Computed values

Mo-decorated Σ3(111)/[1-10] coherent twin GB in fcc-Ir, substitutional (Ir replaced), solute loading 1.3 atoms per nm²; r2SCAN + Landauer transport (remark: this method missed its lab check on pure metals' clean boundaries; may not be converged); additional specific resistance due to the solute: 0.0652 fΩ m²; resistance-area product: 0.163 fΩ m²; R̄: 23.6 %; Landauer conductance divided by cross-sectional area: 1.446 ×10¹⁵ S/m²
H at the Σ5 symmetric tilt GB in bcc W with boundary plane (310) and tilt axis [001], interstitial impurity, 3.15 impurity atoms per nm²; PBEsol + Landauer transport (remark: the same calculation in r2SCAN missed its lab check on pure metals' clean boundaries; may not be converged); additional specific resistance due to the solute: 0 fΩ m²; resistance-area product: 1.03 fΩ m²; R̄: 49.5 %; Landauer conductance divided by cross-sectional area: 0.4807 ×10¹⁵ S/m²